Calculated properties

compound; system; theory; remark; result
4H-silicon carbide; Ge–F complex (Ge_Si–F_C), 4H polytype, charge -1, on the C site with 4 Si at 1.88 to 1.90 Å and the Si site with 4 C at 1.88 to 1.89 Å, atom: Si with 3 C at 1.85 Å and 3 Si at 2.50 to 2.52 Å, 2.5 Å from the defect; HSE06 ΔSCF on r²SCAN geometries; "such values missed their lab check; the frozen core may make Si's shifts 10 to 20% too large"; "Si 2p binding energy shift with respect to the corresponding site in the pristine bulk -1.58 eV; Si 2p core-level binding energy shift relative to the average over Si sites in the perfect crystal -1.56 eV"
Si3N4 on Si(001); "Si atom (bonded to 4 N at 1.69 to 1.79 Å; 2.8 Å from the defect's centre; 3.1 Å into the amorphous Si3N4 from the interface) at interstitial H (charge +1; 4.2 Å into the amorphous Si3N4 from the interface) in a stack"; r²SCAN ΔSCF on HSE06 geometries; "atoms' shifts narrowly missed their lab check; one small model of the interface; the frozen core made Si's shifts 12% too large in test molecules; includes this model's interface dipole"; Si 2p CLS vs. the average BE inside defect-free Si 2.90 eV